Relaxed structures from a DFT study of the reaction Si-N-H* + TaCl5 → Si-N-TaCl4* + HCl (next cycle's ligand exchange; following N-H* + SiCl4 → N-SiCl3* + HCl and then N-SiCl3* + NH3 → N-SiCl2(NH2)* + HCl and then N-SiCl2(NH2)* + NH3 → N-SiCl(NH2)2* + HCl and then N-SiCl(NH2)2* + NH3 → N-Si(NH2)3* + HCl; the grafted Si is bonded to one NH of the surface) on β-Si3N4(0001) with 6.0 NH2 and 6.0 NH per nm²

They can include metastable forms, forms that only their symmetry keeps from distorting, and reference structures, such as a clean host or a free molecule. Many lattices were held, and may come from another functional. Learned potentials proposed many of the starting structures, and made any amorphous part.

A slab (5 Cl, 50 H, 72 N, 46 Si and 1 Ta atoms), relaxed in r2SCAN+rVV10 with the first 60 atoms held:
174
Lattice="13.1581 0 0 -6.5791 11.3953 0 0 0 27.5" pbc="T T F"
H 10.907 0.976 6
H 6.859 1.361 6
H 1.971 1.461 6
H 4.328 4.775 6
H 0.28 5.159 6
H 8.55 5.26 6
H -2.251 8.573 6
H 6.859 8.958 6
H 1.971 9.058 6
H 4.546 1.866 6.36
H -0.657 2.727 6.36
H 9.268 3.005 6.359
H -2.033 5.664 6.36
H 5.922 6.525 6.36
H 2.69 6.803 6.359
H 4.546 9.463 6.36
H -0.657 10.323 6.36
H -3.89 10.602 6.359
N 8.772 0 7.197
Si 10.487 0.212 7.197
Si 7.731 1.378 7.197
Si 1.52 2.207 7.197
N -0.203 2.392 7.197
N 4.609 2.426 7.197
N 8.752 2.779 7.197
N 2.193 3.798 7.197
Si 3.908 4.011 7.197
Si 1.152 5.177 7.197
Si 8.099 6.006 7.197
N -1.97 6.225 7.197
N 6.376 6.19 7.197
N 2.173 6.577 7.197
N -4.386 7.597 7.197
Si -2.672 7.809 7.197
Si 7.731 8.975 7.197
Si 1.52 9.804 7.197
N -0.203 9.989 7.197
N 4.609 10.023 7.197
N -4.406 10.375 7.197
N 4.386 0 8.649
N 10.985 1.02 8.649
N 1.97 1.372 8.649
N 6.782 1.406 8.649
Si 5.059 1.591 8.649
Si -1.152 2.42 8.649
Si 9.251 3.586 8.649
N -2.193 3.798 8.649
N 4.406 4.818 8.649
N 0.203 5.205 8.649
N 8.549 5.171 8.649
Si -1.52 5.39 8.649
Si 5.427 6.218 8.649
Si 2.672 7.384 8.649
N 4.386 7.597 8.649
N -2.173 8.617 8.649
N 1.97 8.969 8.649
N 6.782 9.003 8.649
Si 5.059 9.188 8.649
Si -1.152 10.017 8.649
Si -3.908 11.183 8.649
Si 10.491 0.201 10.103
Si 7.737 1.39 10.105
Si 1.506 2.207 10.104
N -0.219 2.393 10.096
N 4.619 2.414 10.097
N 8.759 2.792 10.095
N 2.192 3.799 10.134
Si 3.914 3.998 10.103
Si 1.157 5.187 10.104
Si 8.088 6.005 10.103
N -1.962 6.21 10.096
N 6.363 6.189 10.093
N 2.182 6.586 10.084
N -4.384 7.596 10.133
Si -2.662 7.797 10.103
Si 7.741 8.987 10.101
Si 1.502 9.804 10.099
N -0.221 9.991 10.092
N 4.619 10.012 10.094
N -4.399 10.39 10.095
N 2.192 11.394 10.132
Si 2.679 7.402 11.529
N 1.945 8.966 11.548
N 4.383 0.005 11.645
N 10.987 1.001 11.558
N 1.947 1.376 11.559
N 6.798 1.42 11.561
Si 5.08 1.589 11.561
Si -1.167 2.406 11.553
Si 9.242 3.597 11.56
N 4.415 4.8 11.558
N 0.214 5.225 11.563
N 8.528 5.172 11.559
Si -1.508 5.383 11.559
Si 5.421 6.205 11.554
N 4.394 7.598 11.639
N -2.164 8.598 11.558
N 6.799 9.015 11.556
Si 5.081 9.186 11.551
Si -1.166 10.011 11.554
Si -3.914 11.201 11.558
N 10.962 3.796 11.651
N -0.156 2.419 12.933
N 4.573 2.453 12.947
N 8.754 2.718 12.942
N -2.031 6.24 12.943
N 6.42 6.224 12.94
N 2.22 6.486 12.898
N -0.157 10.041 12.927
N 4.567 10.05 12.929
N -4.402 10.322 12.939
Si 10.481 0.227 13.027
Si 7.724 1.357 13.031
Si 1.54 2.203 13.029
Si 3.901 4.021 13.021
Si 1.153 5.151 13.024
Si 8.114 6.006 13.023
Si -2.682 7.823 13.021
Si 7.727 8.961 13.019
Si 1.534 9.816 13.011
N 2.195 3.79 13.18
N 8.771 7.596 13.185
N 2.199 11.389 13.186
H 3.019 6.368 13.526
H 4.16 1.819 13.633
H 9.506 2.678 13.633
H -2.507 5.611 13.595
H 6.079 6.899 13.624
H -3.647 10.282 13.626
H -0.491 10.729 13.605
H -0.557 3.004 13.66
H 4.223 9.424 13.652
H 1.804 7.847 13.984
N 1.957 8.809 14.332
N 10.928 1.111 14.442
N 6.737 1.267 14.441
N 2.096 1.383 14.435
N 4.325 4.938 14.435
N 8.681 5.173 14.424
N -2.219 8.723 14.422
N 6.721 8.917 14.436
N 0.27 5.28 14.496
H -0.622 5.757 14.501
H -1.229 8.921 14.504
H 1.8 0.431 14.596
H 11.921 1.256 14.575
H 6.082 2.012 14.629
H 8.373 4.22 14.561
H 5.313 5.13 14.553
H 6.133 9.733 14.569
H 0.346 4.562 15.202
H 10.528 0.692 15.276
H 7.221 0.968 15.279
H 2.108 1.93 15.287
H 3.949 4.518 15.281
H 8.626 5.702 15.285
H -2.592 8.36 15.29
H 7.255 8.729 15.278
H 1.507 6.575 15.841
H 3.122 6.607 15.777
Si 2.317 8.805 15.976
H 4.669 8.865 16.025
N 2.33 6.997 16.305
N 3.873 9.408 16.342
H 0.222 9.72 16.511
N 1.159 9.654 16.879
Cl 2.213 3.995 17.098
H 4.043 9.719 17.29
Cl 4.767 5.986 17.809
H 1.154 9.648 17.889
Ta 2.478 6.015 18.322
Cl 0.172 6.328 18.304
Cl 2.768 8.095 19.343
Cl 2.615 4.861 20.298

A slab (5 Cl, 50 H, 72 N, 46 Si and 1 Ta atoms), relaxed in r2SCAN+rVV10 with the first 60 atoms held:
174
Lattice="13.1581 0 0 -6.5791 11.3953 0 0 0 27.5" pbc="T T F"
H 10.907 0.976 6
H 6.859 1.361 6
H 1.971 1.461 6
H 4.328 4.775 6
H 0.28 5.159 6
H 8.55 5.26 6
H -2.251 8.573 6
H 6.859 8.958 6
H 1.971 9.058 6
H 4.546 1.866 6.36
H -0.657 2.727 6.36
H 9.268 3.005 6.359
H -2.033 5.664 6.36
H 5.922 6.525 6.36
H 2.69 6.803 6.359
H 4.546 9.463 6.36
H -0.657 10.323 6.36
H -3.89 10.602 6.359
N 8.772 0 7.197
Si 10.487 0.212 7.197
Si 7.731 1.378 7.197
Si 1.52 2.207 7.197
N -0.203 2.392 7.197
N 4.609 2.426 7.197
N 8.752 2.779 7.197
N 2.193 3.798 7.197
Si 3.908 4.011 7.197
Si 1.152 5.177 7.197
Si 8.099 6.006 7.197
N -1.97 6.225 7.197
N 6.376 6.19 7.197
N 2.173 6.577 7.197
N -4.386 7.597 7.197
Si -2.672 7.809 7.197
Si 7.731 8.975 7.197
Si 1.52 9.804 7.197
N -0.203 9.989 7.197
N 4.609 10.023 7.197
N -4.406 10.375 7.197
N 4.386 0 8.649
N 10.985 1.02 8.649
N 1.97 1.372 8.649
N 6.782 1.406 8.649
Si 5.059 1.591 8.649
Si -1.152 2.42 8.649
Si 9.251 3.586 8.649
N -2.193 3.798 8.649
N 4.406 4.818 8.649
N 0.203 5.205 8.649
N 8.549 5.171 8.649
Si -1.52 5.39 8.649
Si 5.427 6.218 8.649
Si 2.672 7.384 8.649
N 4.386 7.597 8.649
N -2.173 8.617 8.649
N 1.97 8.969 8.649
N 6.782 9.003 8.649
Si 5.059 9.188 8.649
Si -1.152 10.017 8.649
Si -3.908 11.183 8.649
Si 10.491 0.201 10.103
Si 7.737 1.39 10.104
Si 1.506 2.207 10.104
N -0.22 2.393 10.096
N 4.619 2.413 10.097
N 8.76 2.792 10.095
N 2.192 3.799 10.134
Si 3.914 3.998 10.103
Si 1.156 5.187 10.104
Si 8.088 6.005 10.103
N -1.961 6.21 10.097
N 6.363 6.189 10.093
N 2.182 6.586 10.084
N -4.383 7.596 10.133
Si -2.662 7.797 10.103
Si 7.741 8.987 10.101
Si 1.502 9.804 10.098
N -0.221 9.99 10.093
N 4.619 10.012 10.094
N -4.398 10.39 10.095
N 2.191 11.394 10.132
Si 2.68 7.402 11.527
N 1.945 8.965 11.548
N 4.383 0.005 11.645
N 10.987 1 11.558
N 1.947 1.377 11.559
N 6.799 1.421 11.561
Si 5.08 1.59 11.561
Si -1.167 2.406 11.554
Si 9.241 3.598 11.561
N 4.414 4.799 11.557
N 0.214 5.226 11.564
N 8.527 5.173 11.559
Si -1.508 5.383 11.56
Si 5.421 6.204 11.553
N 4.394 7.598 11.636
N -2.163 8.598 11.559
N 6.799 9.017 11.556
Si 5.081 9.185 11.551
Si -1.166 10.011 11.554
Si -3.913 11.201 11.558
N 10.962 3.796 11.651
N -0.156 2.419 12.933
N 4.573 2.454 12.947
N 8.754 2.719 12.943
N -2.032 6.239 12.945
N 6.419 6.226 12.938
N 2.222 6.487 12.897
N -0.157 10.041 12.928
N 4.565 10.048 12.929
N -4.401 10.322 12.939
Si 10.481 0.225 13.027
Si 7.724 1.357 13.031
Si 1.54 2.203 13.029
Si 3.901 4.021 13.021
Si 1.154 5.152 13.024
Si 8.112 6.007 13.023
Si -2.683 7.823 13.021
Si 7.726 8.962 13.019
Si 1.534 9.816 13.01
N 2.195 3.791 13.181
N 8.77 7.597 13.184
N 2.199 11.389 13.185
H 3.022 6.368 13.524
H 4.161 1.819 13.633
H 9.503 2.682 13.635
H -2.507 5.611 13.598
H 6.078 6.901 13.623
H 4.214 9.42 13.647
H -3.647 10.282 13.626
H -0.489 10.732 13.604
H -0.563 2.992 13.666
H 1.817 7.847 13.98
N 1.964 8.809 14.329
N 10.928 1.107 14.444
N 6.738 1.264 14.441
N 2.095 1.383 14.435
N 4.325 4.94 14.434
N 8.673 5.174 14.428
N -2.219 8.723 14.421
N 6.721 8.916 14.436
N 0.277 5.292 14.5
H -0.613 5.773 14.498
H -1.228 8.921 14.496
H 1.799 0.431 14.596
H 11.922 1.244 14.58
H 6.082 2.007 14.632
H 8.364 4.22 14.558
H 5.313 5.135 14.551
H 6.127 9.727 14.568
H 0.333 4.563 15.197
H 10.525 0.686 15.276
H 7.218 0.955 15.278
H 2.109 1.929 15.287
H 3.948 4.525 15.282
H 8.593 5.702 15.288
H -2.585 8.356 15.291
H 7.255 8.728 15.278
H 1.51 6.568 15.828
H 3.125 6.627 15.792
Si 2.281 8.81 15.982
H 4.631 8.914 16.104
N 2.319 7.002 16.308
N 3.815 9.446 16.389
H 0.153 9.675 16.47
N 1.085 9.637 16.855
Cl 2.24 3.995 17.096
H 3.948 9.771 17.338
Cl 4.743 6.028 17.853
H 1.061 9.638 17.864
Ta 2.444 6.019 18.325
Cl 0.133 6.289 18.254
Cl 2.677 8.103 19.354
Cl 2.557 4.865 20.303

A slab (5 Cl, 50 H, 72 N, 46 Si and 1 Ta atoms), relaxed in r2SCAN+rVV10 with the first 60 atoms held:
174
Lattice="13.1581 0 0 -6.5791 11.3953 0 0 0 27.5" pbc="T T F"
H 10.907 0.976 6
H 6.859 1.361 6
H 1.971 1.461 6
H 4.328 4.775 6
H 0.28 5.159 6
H 8.55 5.26 6
H -2.251 8.573 6
H 6.859 8.958 6
H 1.971 9.058 6
H 4.546 1.866 6.36
H -0.657 2.727 6.36
H 9.268 3.005 6.359
H -2.033 5.664 6.36
H 5.922 6.525 6.36
H 2.69 6.803 6.359
H 4.546 9.463 6.36
H -0.657 10.323 6.36
H -3.89 10.602 6.359
N 8.772 0 7.197
Si 10.487 0.212 7.197
Si 7.731 1.378 7.197
Si 1.52 2.207 7.197
N -0.203 2.392 7.197
N 4.609 2.426 7.197
N 8.752 2.779 7.197
N 2.193 3.798 7.197
Si 3.908 4.011 7.197
Si 1.152 5.177 7.197
Si 8.099 6.006 7.197
N -1.97 6.225 7.197
N 6.376 6.19 7.197
N 2.173 6.577 7.197
N -4.386 7.597 7.197
Si -2.672 7.809 7.197
Si 7.731 8.975 7.197
Si 1.52 9.804 7.197
N -0.203 9.989 7.197
N 4.609 10.023 7.197
N -4.406 10.375 7.197
N 4.386 0 8.649
N 10.985 1.02 8.649
N 1.97 1.372 8.649
N 6.782 1.406 8.649
Si 5.059 1.591 8.649
Si -1.152 2.42 8.649
Si 9.251 3.586 8.649
N -2.193 3.798 8.649
N 4.406 4.818 8.649
N 0.203 5.205 8.649
N 8.549 5.171 8.649
Si -1.52 5.39 8.649
Si 5.427 6.218 8.649
Si 2.672 7.384 8.649
N 4.386 7.597 8.649
N -2.173 8.617 8.649
N 1.97 8.969 8.649
N 6.782 9.003 8.649
Si 5.059 9.188 8.649
Si -1.152 10.017 8.649
Si -3.908 11.183 8.649
Si 10.49 0.202 10.101
Si 7.737 1.387 10.102
Si 1.504 2.207 10.103
N -0.222 2.391 10.098
N 4.616 2.413 10.095
N 8.761 2.79 10.095
N 2.192 3.798 10.13
Si 3.913 3.997 10.101
Si 1.159 5.189 10.102
Si 8.086 6.01 10.1
N -1.96 6.211 10.096
N 6.36 6.189 10.094
N 2.182 6.59 10.094
N -4.383 7.598 10.127
Si -2.663 7.798 10.102
Si 7.742 8.987 10.098
Si 1.503 9.801 10.104
N -0.221 9.988 10.095
N 4.618 10.012 10.092
N -4.399 10.39 10.094
N 2.192 11.391 10.127
Si 9.247 3.607 11.548
N 6.798 9.008 11.55
Si 5.082 9.181 11.544
N 4.382 0.003 11.644
N 10.982 1.005 11.557
N 1.948 1.376 11.557
N 6.796 1.419 11.553
Si 5.077 1.589 11.557
Si -1.164 2.405 11.561
N 4.409 4.799 11.556
N 0.217 5.222 11.559
N 8.536 5.181 11.553
Si -1.503 5.387 11.558
Si 5.415 6.203 11.555
Si 2.669 7.4 11.553
N 4.388 7.597 11.646
N -2.167 8.599 11.557
N 1.941 8.968 11.565
Si -1.168 10.009 11.555
Si -3.914 11.2 11.556
N -2.192 3.799 11.654
N -0.162 2.41 12.948
N 4.576 2.454 12.942
N 8.731 2.738 12.926
N 6.422 6.218 12.935
N -2.015 6.253 12.94
N 2.199 6.509 12.942
N -0.168 10.031 12.937
N 4.57 10.058 12.915
N -4.408 10.32 12.935
Si 10.46 0.22 13.016
Si 7.71 1.369 13.026
Si 1.538 2.202 13.025
Si 3.901 4.018 13.021
Si 1.148 5.155 13.019
Si 8.116 6.007 13.018
Si -2.68 7.826 13.022
Si 7.725 8.955 13.014
Si 1.523 9.82 13.024
N 8.762 0.007 13.159
N 2.194 3.794 13.177
N -4.385 7.594 13.181
H 4.177 1.821 13.637
H -0.495 3.096 13.627
H -2.417 5.618 13.629
H 3.001 6.377 13.568
H 6.073 6.883 13.626
H 4.248 9.416 13.632
H -3.66 10.288 13.628
H -0.511 10.714 13.614
H 9.38 2.876 13.691
H 1.943 7.92 14.194
N 6.759 1.29 14.45
N 2.111 1.376 14.426
N 4.323 4.942 14.414
N 0.151 5.094 14.426
N 8.654 5.175 14.44
N -2.235 8.724 14.427
N 1.99 8.921 14.415
N 6.711 8.919 14.423
N 10.952 0.889 14.532
H 1.782 0.432 14.579
H 11.894 1.254 14.608
H 8.211 4.289 14.644
H 5.296 5.161 14.579
H -0.516 5.835 14.591
H -1.251 8.919 14.557
H 6.21 9.79 14.565
H 6.107 2.025 14.677
H 10.308 1.453 15.069
H 7.219 0.88 15.257
H 2.053 1.912 15.283
H 3.844 4.703 15.271
H 0.6 4.781 15.276
H 8.65 5.761 15.267
H -2.675 8.423 15.287
H 7.23 8.706 15.27
H 4.118 10.746 15.726
H 4.617 9.189 15.938
Si 2.318 9.25 16.045
N 3.981 9.895 16.321
H 1.695 7.009 16.441
H 0.328 10.393 16.52
N 1.328 10.542 16.589
N 2.332 7.712 16.785
Cl -6.456 11.257 16.957
H 1.543 10.958 17.487
H 2.506 7.604 17.773
Cl 10.4 1.062 18.017
Cl 5.842 8.273 18.123
Ta 4.96 10.431 18.302
Cl 3.092 9.576 19.427
Cl 6.043 10.993 20.241

A slab (50 H, 72 N and 46 Si atoms), relaxed in r2SCAN+rVV10 with the first 60 atoms held:
168
Lattice="13.1581 0 0 -6.5791 11.3953 0 0 0 27.5" pbc="T T F"
H 10.907 0.976 6
H 6.859 1.361 6
H 1.971 1.461 6
H 4.328 4.775 6
H 0.28 5.159 6
H 8.55 5.26 6
H -2.251 8.573 6
H 6.859 8.958 6
H 1.971 9.058 6
H 4.546 1.866 6.36
H -0.657 2.727 6.36
H 9.268 3.005 6.359
H -2.033 5.664 6.36
H 5.922 6.525 6.36
H 2.69 6.803 6.359
H 4.546 9.463 6.36
H -0.657 10.323 6.36
H -3.89 10.602 6.359
N 8.772 0 7.197
Si 10.487 0.212 7.197
Si 7.731 1.378 7.197
Si 1.52 2.207 7.197
N -0.203 2.392 7.197
N 4.609 2.426 7.197
N 8.752 2.779 7.197
N 2.193 3.798 7.197
Si 3.908 4.011 7.197
Si 1.152 5.177 7.197
Si 8.099 6.006 7.197
N -1.97 6.225 7.197
N 6.376 6.19 7.197
N 2.173 6.577 7.197
N -4.386 7.597 7.197
Si -2.672 7.809 7.197
Si 7.731 8.975 7.197
Si 1.52 9.804 7.197
N -0.203 9.989 7.197
N 4.609 10.023 7.197
N -4.406 10.375 7.197
N 4.386 0 8.649
N 10.985 1.02 8.649
N 1.97 1.372 8.649
N 6.782 1.406 8.649
Si 5.059 1.591 8.649
Si -1.152 2.42 8.649
Si 9.251 3.586 8.649
N -2.193 3.798 8.649
N 4.406 4.818 8.649
N 0.203 5.205 8.649
N 8.549 5.171 8.649
Si -1.52 5.39 8.649
Si 5.427 6.218 8.649
Si 2.672 7.384 8.649
N 4.386 7.597 8.649
N -2.173 8.617 8.649
N 1.97 8.969 8.649
N 6.782 9.003 8.649
Si 5.059 9.188 8.649
Si -1.152 10.017 8.649
Si -3.908 11.183 8.649
Si 10.494 0.2 10.106
Si 7.739 1.387 10.101
Si 1.503 2.208 10.102
N -0.222 2.391 10.097
N 4.617 2.414 10.094
N 8.761 2.79 10.093
N 2.192 3.798 10.131
Si 3.914 3.998 10.102
Si 1.16 5.189 10.101
Si 8.086 6.009 10.1
N -1.961 6.211 10.095
N 6.361 6.189 10.094
N 2.182 6.591 10.094
N -4.384 7.598 10.131
Si -2.663 7.798 10.102
Si 7.739 8.987 10.1
Si 1.505 9.802 10.106
N -0.219 9.99 10.091
N 4.619 10.01 10.096
N -4.401 10.39 10.094
N 2.194 11.392 10.129
Si 9.246 3.603 11.549
Si -1.168 10.014 11.548
N 4.382 0.007 11.637
N 10.99 0.997 11.566
N 1.945 1.376 11.557
N 6.798 1.422 11.553
Si 5.08 1.591 11.556
Si -1.165 2.402 11.561
N 4.413 4.798 11.556
N 0.217 5.219 11.557
N 8.537 5.179 11.553
Si -1.504 5.384 11.555
Si 5.416 6.203 11.555
Si 2.669 7.403 11.554
N 4.388 7.595 11.646
N -2.164 8.601 11.554
N 1.939 8.968 11.566
N 6.799 9.011 11.556
Si 5.079 9.181 11.553
Si -3.912 11.202 11.553
N -2.193 3.796 11.651
N -0.16 2.427 12.948
N 4.576 2.453 12.941
N 8.742 2.731 12.929
N -2.017 6.248 12.937
N 6.428 6.223 12.933
N 2.199 6.505 12.935
N -0.17 10.049 12.924
N 4.572 10.049 12.931
N -4.396 10.32 12.933
Si 10.472 0.217 13.034
Si 7.72 1.36 13.022
Si 1.538 2.205 13.023
Si 3.904 4.019 13.021
Si 1.151 5.154 13.014
Si 8.12 6.01 13.015
Si -2.673 7.825 13.018
Si 7.733 8.96 13.014
Si 1.518 9.813 13.035
N 2.197 3.794 13.183
N -4.378 7.597 13.185
N 2.191 11.393 13.17
H 4.179 1.82 13.635
H 9.467 2.762 13.639
H -0.473 3.145 13.604
H -2.442 5.615 13.616
H 2.985 6.407 13.584
H 6.082 6.891 13.622
H -3.639 10.28 13.617
H -0.514 10.726 13.606
H 4.26 9.425 13.671
H 1.824 7.907 14.224
N 6.76 1.292 14.446
N 2.103 1.371 14.426
N 4.342 4.94 14.412
N 0.146 5.095 14.422
N 8.667 5.171 14.429
N -2.213 8.72 14.423
N 1.913 8.904 14.431
N 6.738 8.916 14.433
N 10.955 0.974 14.502
H -0.53 5.84 14.539
H -1.227 8.926 14.527
H 1.784 0.421 14.561
H 11.829 1.474 14.557
H 8.288 4.246 14.581
H 5.319 5.145 14.564
H 6.128 9.715 14.562
H 6.118 2.042 14.657
H 10.257 1.297 15.155
H 7.255 0.936 15.258
H 2.041 1.906 15.282
H 3.855 4.729 15.271
H 0.648 4.907 15.28
H 8.612 5.727 15.274
H -2.614 8.378 15.287
H 7.271 8.739 15.276
Si 2.399 9.228 16.036
H 4.348 10.548 16.008
H 4.713 8.944 16.238
N 4.019 9.664 16.387
H 0.49 10.553 16.469
N 1.495 10.606 16.579
H 1.34 7.197 16.663
N 2.2 7.702 16.821
H 1.711 10.94 17.509
H 2.482 7.614 17.787

A slab (4 Cl, 49 H, 72 N, 46 Si and 1 Ta atoms), relaxed in r2SCAN+rVV10 with the first 60 atoms held:
172
Lattice="13.1581 0 0 -6.5791 11.3953 0 0 0 27.5" pbc="T T F"
H 10.907 0.976 6
H 6.859 1.361 6
H 1.971 1.461 6
H 4.328 4.775 6
H 0.28 5.159 6
H 8.55 5.26 6
H -2.251 8.573 6
H 6.859 8.958 6
H 1.971 9.058 6
H 4.546 1.866 6.36
H -0.657 2.727 6.36
H 9.268 3.005 6.359
H -2.033 5.664 6.36
H 5.922 6.525 6.36
H 2.69 6.803 6.359
H 4.546 9.463 6.36
H -0.657 10.323 6.36
H -3.89 10.602 6.359
N 8.772 0 7.197
Si 10.487 0.212 7.197
Si 7.731 1.378 7.197
Si 1.52 2.207 7.197
N -0.203 2.392 7.197
N 4.609 2.426 7.197
N 8.752 2.779 7.197
N 2.193 3.798 7.197
Si 3.908 4.011 7.197
Si 1.152 5.177 7.197
Si 8.099 6.006 7.197
N -1.97 6.225 7.197
N 6.376 6.19 7.197
N 2.173 6.577 7.197
N -4.386 7.597 7.197
Si -2.672 7.809 7.197
Si 7.731 8.975 7.197
Si 1.52 9.804 7.197
N -0.203 9.989 7.197
N 4.609 10.023 7.197
N -4.406 10.375 7.197
N 4.386 0 8.649
N 10.985 1.02 8.649
N 1.97 1.372 8.649
N 6.782 1.406 8.649
Si 5.059 1.591 8.649
Si -1.152 2.42 8.649
Si 9.251 3.586 8.649
N -2.193 3.798 8.649
N 4.406 4.818 8.649
N 0.203 5.205 8.649
N 8.549 5.171 8.649
Si -1.52 5.39 8.649
Si 5.427 6.218 8.649
Si 2.672 7.384 8.649
N 4.386 7.597 8.649
N -2.173 8.617 8.649
N 1.97 8.969 8.649
N 6.782 9.003 8.649
Si 5.059 9.188 8.649
Si -1.152 10.017 8.649
Si -3.908 11.183 8.649
Si 10.491 0.202 10.099
Si 7.742 1.39 10.101
Si 1.503 2.206 10.102
N -0.222 2.389 10.099
N 4.618 2.415 10.091
N 8.761 2.795 10.098
N 2.189 3.797 10.126
Si 3.91 3.997 10.098
Si 1.155 5.187 10.102
Si 8.086 6.008 10.105
N -1.968 6.209 10.094
N 6.36 6.195 10.098
N 2.176 6.59 10.092
N -4.39 7.601 10.137
Si -2.665 7.798 10.104
Si 7.738 8.991 10.104
Si 1.505 9.801 10.107
N -0.217 9.982 10.094
N 4.617 10.01 10.088
N -4.398 10.39 10.093
N 2.195 11.392 10.127
Si 5.087 1.589 11.548
N 4.401 4.798 11.55
Si 5.065 9.173 11.533
Si -3.889 11.207 11.542
N 4.402 0.003 11.627
N 10.997 0.993 11.558
N 1.953 1.37 11.552
N 6.802 1.42 11.55
Si -1.16 2.404 11.567
Si 9.242 3.61 11.56
N 0.208 5.222 11.554
N 8.534 5.189 11.565
Si -1.512 5.386 11.559
Si 5.408 6.199 11.554
Si 2.657 7.397 11.552
N 4.379 7.592 11.639
N -2.169 8.595 11.558
N 1.943 8.97 11.569
N 6.792 9.04 11.575
Si -1.16 9.999 11.555
N 10.964 3.795 11.658
N 4.585 2.452 12.928
N 8.737 2.733 12.936
N 6.42 6.232 12.926
N -2.031 6.253 12.938
N 2.188 6.507 12.938
N -0.166 10.015 12.942
N 4.519 10.025 12.921
N -4.336 10.322 12.929
Si 10.453 0.231 13.012
Si 7.713 1.365 13.023
Si 1.546 2.197 13.022
N -0.156 2.389 12.954
Si 3.889 4.004 13.008
Si 1.138 5.153 13.015
Si 8.11 6.015 13.038
Si -2.678 7.83 13.036
Si 7.766 8.988 13.012
Si 1.52 9.81 13.041
N 8.762 -0.001 13.153
N 2.183 3.793 13.152
N 8.759 7.613 13.2
H 4.007 9.387 13.533
H 4.185 1.826 13.63
H -0.484 3.076 13.635
H -2.429 5.623 13.637
H 2.976 6.405 13.583
H -3.545 10.231 13.573
H -0.52 10.677 13.633
H 9.453 2.765 13.656
H 5.968 6.636 13.741
H 5.845 9.713 13.99
H 1.893 7.931 14.273
N 6.752 1.271 14.447
N 2.179 1.412 14.417
N 4.315 4.889 14.41
N 0.138 5.08 14.418
N -2.245 8.731 14.426
N 2.012 8.933 14.443
N 6.753 9.443 14.442
N 10.899 1.011 14.47
N 8.659 5.203 14.452
H 2.013 0.433 14.584
H 8.297 4.276 14.633
H -0.522 5.831 14.568
H -1.272 8.92 14.616
H 7.17 10.365 14.602
H 11.813 1.38 14.677
H 6.109 2.019 14.659
H 5.284 4.985 14.669
H 10.221 1.127 15.21
H 3.736 4.781 15.231
H 7.279 0.966 15.26
H 2.102 1.934 15.28
H 0.629 4.848 15.273
H 8.616 5.777 15.287
H -2.791 8.57 15.264
H 4.44 10.623 15.586
Si 2.684 9.245 15.989
N 4.376 9.685 16.019
Cl 5.851 6.879 16.207
Ta 6.165 9.146 16.625
H 0.885 10.623 16.617
N 1.898 10.668 16.591
Cl 0.121 0.057 16.874
N 2.575 7.771 16.853
Cl -4.624 8.735 16.9
H 1.663 7.397 17.072
H 2.226 11.003 17.49
H 3.212 7.61 17.621
Cl 5.654 8.848 18.866
